Computed values

compound & case & method & remark & result \\
\hline
SiGe (F-43m) with Al on 3.7% of the Si sites (8.7×10²⁰ cm⁻³) & ordered alloy, periodic array of neutral dopants, at the undoped r2SCAN lattice, no spin-orbit coupling & HSE06 on r²SCAN geometries & not checked against measurements & Fermi level below the valence band edge (undoped host with as many holes in rigid bands) 0.323 eV; density of states at the Fermi level (undoped host with as many holes in rigid bands) 4.3e+21 per eV per cm³ \\
2H-WS$_{2}$ (P63/mmc) substitutionally doped with tantalum to 7.7×10²⁰ cm⁻³ (4.17% of the tungsten sites) & bulk layered host at its undoped r2SCAN+rVV10 lattice constants, regularly spaced neutral dopants, without spin-orbit effects & r²SCAN on r²SCAN+rVV10 geometries & not checked against measurements & Fermi level below the valence band edge (undoped host with as many holes in rigid bands) 0.424 eV; density of states at the Fermi level (undoped host with as many holes in rigid bands) 3.1e+21 per eV per cm³ \\
2H-phase MoS$_{2}$ (P63/mmc) with 12.5% substitution of Ta for Mo (dopant density 2.3×10²¹ cm⁻³) & bulk layered host at its undoped r2SCAN+rVV10 lattice constants, regularly spaced neutral dopants, without spin-orbit effects & r²SCAN on r²SCAN+rVV10 geometries & not checked against measurements & Fermi level below the valence band edge (undoped host with as many holes in jellium) 0.700 eV \\
germanium (space group Fd-3m) substitutionally doped with gallium to 8.1×10²⁰ atoms/cm³ (1.85 atomic percent) & periodic dopants in the neutral charge state, undoped r2SCAN lattice vectors, spin-orbit effects omitted, bottom of the conduction band taken at L & r²SCAN & not checked against measurements & Fermi level below the valence band edge (undoped host with as many holes in rigid bands) 0.364 eV; density of states at the Fermi level (undoped host with as many holes in rigid bands) 3.7e+21 per eV per cm³ \\
heavily doped InP (F-43m) with 3.12% substitution of In by Be ([Be] = 6.1×10²⁰ cm⁻³) & regular array of uncharged dopant atoms, r2SCAN+rVV10-optimized cell of the undoped host, spin-orbit effects omitted & HSE06 on r²SCAN geometries & not checked against measurements & Fermi level below the valence band edge (undoped host with as many holes in jellium) 0.185 eV \\
2H-WS2 (P63/mmc) with V on 4.17% of the W sites (7.7×10²⁰ cm⁻³) & bulk layered crystal, periodic array of neutral dopants, at the undoped r2SCAN+rVV10 lattice, no spin-orbit coupling & TASK on r²SCAN+rVV10 geometries & not checked against measurements & Fermi level below the valence band edge (undoped host with as many holes in jellium) 0.440 eV \\
GaAs (F-43m) with Be on 3.7% of the Ga sites (8.1×10²⁰ cm⁻³) & periodic array of neutral dopants, at the undoped r2SCAN lattice, no spin-orbit coupling & LAK on r²SCAN geometries & not checked against measurements & Fermi level below the valence band edge (undoped host with as many holes in rigid bands) 0.247 eV; density of states at the Fermi level (undoped host with as many holes in rigid bands) 5.2e+21 per eV per cm³ \\
2H-WS$_{2}$ (P63/mmc) substitutionally doped with tantalum to 5.7×10²⁰ cm⁻³ (3.12% of the tungsten sites) & bulk layered host at its undoped r2SCAN+rVV10 lattice constants, regularly spaced neutral dopants, without spin-orbit effects & LAK on r²SCAN+rVV10 geometries & not checked against measurements & Fermi level below the valence band edge (undoped host with as many holes in rigid bands) 0.368 eV; density of states at the Fermi level (undoped host with as many holes in rigid bands) 2.6e+21 per eV per cm³ \\
2H-WS$_{2}$ (P63/mmc) substitutionally doped with arsenic to 3.7×10²⁰ cm⁻³ (1% of the sulfur sites) & bulk layered host at its undoped r2SCAN+rVV10 lattice constants, regularly spaced neutral dopants, without spin-orbit effects & LAK on r²SCAN+rVV10 geometries & not checked against measurements & Fermi level below the valence band edge 0.260 eV; Fermi level below the conduction band edge 1.421 eV \\
3C-SiC (F-43m) with Al on 1.56% of the Si sites (7.6×10²⁰ cm⁻³) & periodic array of neutral dopants, at the undoped r2SCAN lattice, no spin-orbit coupling & r²SCAN & not checked against measurements & Fermi level below the valence band edge 0.088 eV; Fermi level below the conduction band edge 1.779 eV \\
heavily doped SiGe (F-43m) with 3.12% substitution of Ge by In ([In] = 7.3×10²⁰ cm⁻³) & ordered alloy, periodically repeated neutral dopants, lattice constants fixed at the undoped r2SCAN values, no SOC & r²SCAN & not checked against measurements & Fermi level below the valence band edge (undoped host with as many holes in rigid bands) 0.296 eV; density of states at the Fermi level (undoped host with as many holes in rigid bands) 4e+21 per eV per cm³ \\
GaN:Zn (P6₃mc) with [Zn] = 9.2×10²⁰ cm⁻³ (2.08% of Ga sites) & neutral dopants in a periodic supercell, undoped r2SCAN lattice parameters, without SOC & TASK on r²SCAN geometries & not checked against measurements & Fermi level below the valence band edge (undoped host with as many holes in jellium) 0.136 eV \\
SiGe (F-43m) with B on 1.56% of the Si sites (3.7×10²⁰ cm⁻³) & ordered alloy, periodic array of neutral dopants, at the undoped r2SCAN lattice, no spin-orbit coupling & LAK on r²SCAN geometries & not checked against measurements & Fermi level below the valence band edge (undoped host with as many holes in jellium) 0.187 eV \\
heavily doped InP (F-43m) with 3.12% substitution of P by C ([C] = 6.1×10²⁰ cm⁻³) & regular array of uncharged dopant atoms, r2SCAN+rVV10-optimized cell of the undoped host, spin-orbit effects omitted & TASK on r²SCAN geometries & not checked against measurements & Fermi level below the valence band edge (undoped host with as many holes in jellium) 0.182 eV \\
2H-MoSe$_{2}$ (P63/mmc) substitutionally doped with phosphorus to 5.0×10²⁰ cm⁻³ (1.56% of the selenium sites) & bulk layered host at its undoped r2SCAN+rVV10 lattice constants, regularly spaced neutral dopants, without spin-orbit effects & TASK on r²SCAN+rVV10 geometries & not checked against measurements; the sampled k-points may miss some valleys & Fermi level below the valence band edge (undoped host with as many holes in jellium) 0.253 eV \\
InAs (F-43m) with Si on 3.7% of the As sites (6.6×10²⁰ cm⁻³) & periodic array of neutral dopants, at the undoped r2SCAN+rVV10 lattice, no spin-orbit coupling & TASK on r²SCAN geometries & not checked against measurements & Fermi level below the valence band edge (undoped host with as many holes in rigid bands) 0.210 eV; density of states at the Fermi level (undoped host with as many holes in rigid bands) 4.9e+21 per eV per cm³ \\
4H-SiC (P63mc) doped with 7.6×10²⁰ cm⁻³ B (1.56% of the Si sublattice) & neutral dopant in a periodic supercell, hexagonal site with 4 C neighbors, undoped r2SCAN lattice parameters, 3m site symmetry, without SOC & TASK on r²SCAN geometries & not checked against measurements; another form is close in energy, and other methods may prefer it & Fermi level below the valence band edge (undoped host with as many holes in rigid bands) 0.138 eV; density of states at the Fermi level (undoped host with as many holes in rigid bands) 8.1e+21 per eV per cm³ \\
silicon (space group Fd-3m) substitutionally doped with indium to 2.3×10²⁰ atoms/cm³ (0.463 atomic percent) & neutral dopants in a periodic supercell, undoped r2SCAN lattice parameters, without SOC & TASK on r²SCAN geometries & not checked against measurements & Fermi level below the valence band edge 0.114 eV; Fermi level below the conduction band edge 1.066 eV \\
Ga-doped 3C-SiC (F-43m) with 3.12% of the Si sites substituted (1.5×10²¹ cm⁻³) & neutral dopants in a periodic supercell, undoped r2SCAN lattice parameters, without SOC & HSE06 on r²SCAN geometries & not checked against measurements & Fermi level below the valence band edge (undoped host with as many holes in jellium) 0.173 eV \\
heavily doped InP (F-43m) with 3.7% substitution of P by Ge ([Ge] = 7.3×10²⁰ cm⁻³) & regular array of uncharged dopant atoms, r2SCAN+rVV10-optimized cell of the undoped host, spin-orbit effects omitted & r²SCAN & not checked against measurements & Fermi level below the valence band edge (undoped host with as many holes in jellium) 0.195 eV \\
SiGe (F-43m) with B on 6.25% of the Ge sites (1.5×10²¹ cm⁻³) & ordered alloy, periodic array of neutral dopants, at the undoped r2SCAN lattice, no spin-orbit coupling & LAK on r²SCAN geometries & not checked against measurements & Fermi level below the valence band edge (undoped host with as many holes in rigid bands) 0.442 eV; density of states at the Fermi level (undoped host with as many holes in rigid bands) 5.6e+21 per eV per cm³ \\
heavily doped GaAs (F-43m) with 3.12% substitution of Ga by Cd ([Cd] = 6.9×10²⁰ cm⁻³) & neutral dopants in a periodic supercell, undoped r2SCAN lattice parameters, without SOC & r²SCAN & not checked against measurements & Fermi level below the valence band edge 0.209 eV; Fermi level below the conduction band edge 1.083 eV \\
heavily doped GaAs (F-43m) with 3.7% substitution of As by Si ([Si] = 8.1×10²⁰ cm⁻³) & neutral dopants in a periodic supercell, undoped r2SCAN lattice parameters, without SOC & LAK on r²SCAN geometries & not checked against measurements & Fermi level below the valence band edge 0.245 eV; Fermi level below the conduction band edge 1.604 eV \\
heavily doped GaAs (F-43m) with 3.12% substitution of As by Ge ([Ge] = 6.9×10²⁰ cm⁻³) & neutral dopants in a periodic supercell, undoped r2SCAN lattice parameters, without SOC & TASK on r²SCAN geometries & not checked against measurements & Fermi level below the valence band edge 0.223 eV; Fermi level below the conduction band edge 1.706 eV \\